First-principles data

magnesium iron hydride (Mg$_{2}$FeH$_{6}$) in Fm$\bar{3}$m, cubic, under an applied pressure of 10 GPa
functional: LDA
remark: doubtful
orientationally averaged effective hole mass (harmonic average): 7.045 m_0